Simulation summary

Crystal, Space group, Theory, Result
Na2Mg(SO4)2·16H2O, P-1, r²SCAN+rVV10, m_e* 0.55 m0
Y3NiAl3, #12, r2SCAN, mean atomic volume 22.3 Å^3/atom